We ran DFT-HSE06 on Mn on Ga's site next to a vacancy of Ga in wurtzite GaN (space group P63mc) (charge +1, spin 2, about C1 symmetry, nucleus: Ga with 4 N at 1.93 to 1.95 Å, 5.17 Å from the atom with the most spin) (remark: a state with opposed spins is lower; the ground state is unsure; the isotropic part lacks core polarization) and found that its smallest-magnitude principal value of the ⁶⁹Ga hyperfine tensor is -24.4 MHz, its ⁶⁹Ga principal hyperfine coupling constant (second largest in magnitude) is -24.9 MHz and its largest-magnitude principal value of the ⁶⁹Ga hyperfine tensor is -25.4 MHz. When Pca2₁ HfO₂ with 3.12% Be on cation sites, compensated by vacancies on 1.56% of O sites ((001) film, +2% biaxial strain, one Hf₃₁BeO₆₃ SQS, lowest-barrier unconstrained switching path found, 32 f.u.) is calculated with HSE06 on r2SCAN+rVV10 geometries, the calculated energy gap (at the transition state) is 5.61 eV. We ran DFT-r2SCAN on polar orthorhombic (Pca21) ZrO2 with In on 6.25% of the cation sites and compensating vacancies on 1.56% of the O sites ((111) film at -2% biaxial strain, one quasi-random Zr30In2O63 cell, uniform polarization reversal through the tetragonal structure) (remark: the same calculation in r2SCAN+rVV10 missed its lab check; real films switch at far lower fields) and found that its E_c,int from the path's maximum slope, forward direction is 6.2 MV/cm and its intrinsic E_c from the steepest slope of the path (backward) is 6.1 MV/cm. We ran DFT-r2SCAN on O interstitial in 2:3:1 (In:Ga:Zn) amorphous In-Ga-Zn oxide (where, in charge state 0, a peroxide bond joins an O with 2.11 and 2.17 Å bonds to In and an O with 2.12 and 2.12 Å bonds to In, E_F at the conduction band bottom, referenced to half the energy of O₂) (remark: a learned potential made the glass; not checked against measurements, and a related check on crystals missed; one site in one model; includes a lasting rearrangement of the glass) and found that its ΔE_f (charge -2) is -1.36 eV. We ran DD-PBE0 on HSE06 geometries on a nearest-neighbor Oᵢ–Si_{Hf} pair in ordered Hf₀.₅Zr₀.₅O₂ (space group Pc) (polar orthorhombic phase, alternating Hf/Zr (001) layers, charge state -1, S = 1/2, approximately C1 symmetry) (remark: this charge is never the stable one) and found that its total spin population on the Hf atoms is 0.00 electrons, its total spin population on the O atoms is 1.03 electrons, its total spin population on the Si atoms is 0.00 electrons and its total spin population on the Zr atoms is -0.03 electrons. We ran HSE06-D3(BJ)//r2SCAN+rVV10 with a ωB97M-V cluster correction on the etch step (*O)3Si(OH) + HF(g) + NH3(g) → (*O)2SiF(OH) + *OH + NH3(g) (HF breaking the Si-O back bond, with NH3 as the proton's relay) on a-SiO₂ slab with a trimethylsilyloxy surface density of 2.1/nm² and a surface OH density of 2.1/nm² (at the silicon atom originally bound to oxygen at 1.60, 1.61, 1.62 and 1.65 Å, with the 1.61 Å bond being cleaved, 1.45 nm² slab model) (remark: not checked against measurements; a better way to the gas may need less; one patch of a glass that a learned potential made; one site of one small amorphous model) and found that its desorption energy E_des of the volatile product is 0.55 eV. We ran DFT-HSE06 on an Al atom (bonded to 5 O at 1.79 to 1.90 Å; 2.3 Å from the defect's centre; 0.8 Å into the amorphous Al2O3 from the interface) at an O vacancy (charge -1; spin moment 1 μB; at the interface) in a stack of orthorhombic-phase (100) Hf₀.₅Zr₀.₅O₂ on top of a-Al₂O₃ (remark: one small model of the interface; the alloy is an ordered stand-in) and found that its IAO partial charge on Al in the ground state is 1.14 e. When the reaction Zr(CH3O)(MeCp)2(CH3)(g) + 2 SiH3CH3(g) → ZrSi2(s) + MeCpH(g) + cyclo[C(CH2)CHCHCHCH](g) + 3/2 C2H4(g) + HCHO(g) + 5 H2(g) (MeCpH: 1-methylcyclopentadiene) is calculated with optB88-vdW//rev-vdW-DF2 (remark: this method missed its lab check, putting depositions too far uphill), the ΔE_elec of reaction is 6.42 eV, the free energy of reaction, ΔG_r, at 200 °C and a partial pressure of 1 bar for each gas is 1.79 eV, the free energy of reaction, ΔG_r, at 300 °C and a partial pressure of 1 bar for each gas is 0.97 eV and the free energy of reaction, ΔG_r, at 400 °C and a partial pressure of 1 bar for each gas is 0.15 eV.